Calculated properties

As4SeS3Br4 in Cm by BEEF-vdW -> formation energy from the elements -0.4 eV/atom
Mg4CuZn, slab cut parallel to the (100) plane, thickness ≈ 13 Å by optPBE-vdW -> E_vac − E_F 3.6 eV
In5Ga3Se4S4 in P1, neutral Se vacancy (site 4 of 4), 32-atom cell, from the pure elements by HSE06+D3(BJ) (remark: doubtful: it includes the strain energy of another functional's geometry) -> energy of formation 2.6 eV
Sc7In in Fm-3m by HSE06 hybrid DFT -> mean density of states in a window of roughly ±0.4 eV centred on E_F 0.939 states/eV per atom
Sn2HgBi2(100) surface in P4/mbm, slab thickness = 12.9 Å by DFT (PBEsol) -> nearest-neighbor distance averaged over all atoms 3.119 Å, extent of the slab's atomic coordinates along the surface normal 10.78 Å, minimum atomic pair distance r_min 3.085 Å
MoPt5 in P-62m by r2SCAN meta-GGA -> atomic volume 15 Å³/atom
CuAg2Sn3Sb3 in R3 by rVV10 (remark: doubtful: it relaxed to a cell whose proportions differ from the given one's by over 8%) -> computed energy band gap 0.0 eV
Sc8Se6Te5S in Pm by r2SCAN+D3(BJ) -> CBM effective mass 0.63 m_e
Ca2HfIr3 in P63/mmc, V_Ca⁰, calculated in a cell of 36 atoms by HSE12 -> mean density of states in a window of roughly ±0.4 eV centred on E_F 0.399 states/eV per atom
KMnSbI6(11-20) surface in P312, slab thickness = 15.1 Å by DFT-LDA -> largest local spin magnetic moment μ_spin 4.726 μ_B
Cs2Ge3Te5(010) surface in C2/m, slab thickness = 8.7 Å by AM05 -> E_vac − E_F 3.9 eV
In2TiF6 in C2/m, S_F (site 1 of 2), 1/18 substitution by r2SCAN meta-GGA (remark: doubtful) -> total spin moment m_s of the cell 1 μ_B
Rh3Cu in I4/mmm by r2SCAN meta-GGA -> mean density of states in a window of roughly ±0.2 eV centred on E_F 1.427 states/eV per atom
Ni2Ge in P-62m, Zn_Ge (site 1 of 2), 1/9 substitution by r2SCAN meta-GGA -> ΔE_sub 0.8 eV
HfZrCN in P4mm by r2SCAN+rVV10 -> mean density of states in a window of roughly ±0.4 eV centred on E_F 0.225 states/eV per atom
V3Ru5 in Pbam by DFT (PBEsol) -> compression modulus 287 GPa